Calculations on rhombohedral calcium cyanamide (space group R3̄m) with DFT-LDA (remark: doubtful: it includes the strain energy of another functional's geometry) yield a formation enthalpy of -1.2 eV per atom. In experiments on it, the formation enthalpy is -352 kJ/mol, or -0.912 eV/atom (298 K). Calculations on monoclinic MgFe₂O₃ (space group C2/m) (under an applied pressure of 1.5 GPa) with HSE06 hybrid DFT (remark: not the ground state; doubtful) yield an average volume per atom of 10 Å3/atom. Calculations on tetragonal ordered In₀.₅Ga₀.₅Sb (space group P4/nmm) with OFR2 (remark: doubtful: it includes the strain energy of another functional's geometry) yield a formation enthalpy of 0.0 eV per atom. Calculations on HfPdGa (space group P-6m2) with PBEsol+SOC yield a mean density of states in a window of roughly ±0.2 eV centred on EF of 0.600 states/eV per atom and an average vF of 4.604 10⁵ m/s. With rev-vdW-DF2, we obtain for trigonal TaSnSSe₃ (space group P3m1) a mean density of states in a window of roughly ±0.2 eV centred on EF of 0.380 states/eV per atom. Calculations on hexagonal Ta₃TiV₂N₆ (space group P6̄) with HSE06 hybrid DFT yield a computed energy gap of 0.0 eV. With HSE06 hybrid DFT, we obtain for CaCd3F8 (space group Pm-3m) a computed energy gap of 5.7 eV. Calculations on tetragonal TiPdPtAu (space group I4̄m2) with DFT-LDA (remark: doubtful: it includes the strain energy of another functional's geometry) yield a formation enthalpy of -0.7 eV per atom. With r2SCAN meta-GGA, we obtain for orthorhombic Si₂CSn (space group Fmm2) (+3.6% biaxial strain parallel to (001), zero out-of-plane strain) an energy relative to the unstrained structure of 34.74 meV/atom and an average of the two in-plane principal stresses (tension taken as positive) of 7.730 GPa. With r2SCAN meta-GGA, we obtain for rhombohedral Al₄BP₅ (space group R3m) (at the lattice parameters of Al₄BAs₅) a lowest zone-centre optic mode frequency (negative when imaginary) of 81.97 cm^-1. With rev-vdW-DF2, we obtain for orthorhombic Rb₂TlKH₄ (space group Cmmm) a lowest zone-centre optic mode frequency (negative when imaginary) of -319.8 cm^-1. Calculations on rhombohedral RbIrSe₂ (space group R3̄m) (at the lattice parameters of KIrSe₂) with PET-OMat-S+D3(BJ) (machine-learned potential) (remark: without LO-TO splitting) yield a maximum zone-center phonon frequency (no LO-TO splitting) of 227 cm^-1. With DFT-LDA, we obtain for orthorhombic AgInTeSe (space group I2₁2₁2₁) an average volume per atom of 29 Å3/atom. Calculations on trigonal Co₃NiCu₈ (space group P3̄m1) with r2SCAN meta-GGA yield a unit-cell edge length a of 4.980 Å, a unit cell dimension c of 6.280 Å, a volumetric mass density of 9.156 g/cm3 and a mean NN distance of 2.488 Å. Calculations on orthorhombic Zr₂VC₃ (space group Immm) with PET-MAD-S 1.6 (machine-learned potential) yield a formation enthalpy of -0.8 eV per atom. With DFT (PBEsol), we obtain for trigonal SrInP (space group P3m1) (at the lattice parameters of SrInAs) (remark: doubtful) an ε(0) of 19. Calculations on orthorhombic ordered Mg₀.₇₅Cd₀.₂₅O (space group Pmmm) with r2SCAN meta-GGA yield a lowest zone-centre optic mode frequency (negative when imaginary) of 123.5 cm^-1, an average ε∞ of 3.572 and a directionally averaged long-wavelength refractive index of 1.890. Calculations on rhombohedral palladium trifluoride (space group R3̄c) with DFT (PBEsol) yield a mean density of states in a window of roughly ±0.2 eV centred on EF of 0.709 states/eV per atom. Calculations on tetragonal BaZn₂Al₂ (space group P4/mmm) with DFT-LDA yield a formation enthalpy of -0.2 eV per atom. With DFT (PBEsol), we obtain for Sr3MoO6 (space group C2/m) an incompressibility of 112 GPa. Calculations on rhombohedral MgBeZn₂Te₄ (space group R3m) (-2.4% isotropic strain within the (101̄0) plane) with HSE06 hybrid DFT yield an average volume per atom of 28 Å3/atom. With DFT (PBEsol), we obtain for orthorhombic MgSiPBi (space group I2₁2₁2₁) a polycrystalline shear modulus in the Voigt-Reuss-Hill approximation of 20.12 GPa, an E_Hill of 53.18 GPa, a ν (Hill average) of 0.321, a longitudinal acoustic velocity (polycrystalline average) of 4.024 km s⁻¹ and a transverse sound velocity vt of the polycrystalline aggregate of 2.064 km s⁻¹. With HSE06 hybrid DFT, we obtain for Li2SnN2 (space group P-3m1) a computed energy gap of 3.2 eV. With r2SCAN meta-GGA, we obtain for tetragonal Na₂CdGeSe₄ (space group I4̄) an orientationally averaged effective hole mass (harmonic average) of 0.569 m₀. With SevenNet-0 (machine-learned potential), we obtain for trigonal Pb₂CoZnO₂Se₂ (space group P3m1) (remark: not the ground state) an incompressibility of 46 GPa. Calculations on tetragonal HfCr₅Ga₂ (space group P4̄m2) with DFT (PBEsol) yield a lowest zone-centre optic mode frequency (negative when imaginary) of 119.4 cm^-1. With MN12-SX, we obtain for antifluorite potassium telluride a computed minimum direct band gap of 2.257 eV. Calculations on monoclinic PbAtI (space group Cm) with DFT-LDA yield a formation enthalpy of -0.8 eV per atom. Calculations on tetragonal indium vanadate (space group I4₁/a) with r2SCAN meta-GGA yield a computed energy gap of 2.1 eV. With r2SCAN meta-GGA, we obtain for hexagonal LuSc₃N₄ (space group P6̄m2) a volumetric mass density of 5.390 g/cm3, a mean NN distance of 2.181 Å, a unit-cell edge length a of 3.778 Å, a unit cell dimension c of 9.117 Å and a ⟨d⟩ from the Lu site to its 5 NNs of 2.245 Å. With r2SCAN meta-GGA, we obtain for HfAgGe (space group P-6m2) a ρ × λ parallel to the c axis of 12.73 10⁻¹⁶ Ω m². With PBEsol0, we obtain for Ruddlesden-Popper Ba2SnO4 (space group I4/mmm) (+4.5% shear strain between [001] and [100]) a lowest zone-centre optic mode frequency (negative when imaginary) of 91.68 cm^-1.